First-principles data

formula  space group  system  theory  remark  result
Nb3Co2NiSi3  P3m1  -1% axial strain in the [0001] direction  DFT-LDA  -  density of states N(E) averaged over approximately E_F ± 0.2 eV 0.493 states/eV per atom
Cd2YPt  Cmcm  -  r2SCAN meta-GGA  -  density of states N(E) averaged over approximately E_F ± 0.2 eV 0.416 states/eV per atom
KNi2S2  I4/mmm  -  HSE06 hybrid DFT  doubtful: it relaxed to a cell whose proportions differ from the given one's by over 8%  density of states N(E) averaged over approximately E_F ± 0.2 eV 0.634 states/eV per atom
NbNi4  R-3m  -  PBEsol+SOC  -  density of states N(E) averaged over approximately E_F ± 0.2 eV 1.573 states/eV per atom; maximum local spin moment 0.585 Bohr magnetons; magnitude of the largest atomic orbital magnetic moment 0.050 Bohr magnetons
RbRuS2  C2/c  P = 1.5 GPa  HLE17  -  density of states N(E) averaged over approximately E_F ± 0.2 eV 1.015 states/eV per atom
Zr2S  P63/mmc  at 5 GPa  r²SCAN+SOC  -  density of states N(E) averaged over approximately E_F ± 0.2 eV 0.381 states/eV per atom
RuCo5Cu2  Immm  shear strain of +4.5% between the [001] and [100] directions  DFT (PBEsol)  -  density of states N(E) averaged over approximately E_F ± 0.2 eV 1.246 states/eV per atom; spin polarization ratio near the Fermi energy -43.62 %; maximum local spin moment 1.595 Bohr magnetons; energy difference ΔE with respect to the unstrained lattice 10.80 meV per atom; tangential stress 6.889 GPa
Rb2UBr6  Fm-3m  biaxial ε_∥ = +1.5%, (001) plane  v2-sregTM  doubtful  density of states N(E) averaged over approximately E_F ± 0.2 eV 1.025 states/eV per atom; spin polarization ratio near the Fermi energy 100 %